Calculated properties

r2SCAN-D4/SMD//B3LYP-D4 with no outer waters run on substitution of C2H3N3 for H2O in aqueous [Co(H2O)6]²⁺ to form [Co(C2H3N3)(H2O)5]²⁺, ligand, in any protonation state: 1,2,3-triazole (remark: the same calculation in ωB97M-V/SMD missed its lab check; the method's mean absolute error on like measurements is 8.8 log units) finished: log10 of the complex formation constant at 25 °C = 0.7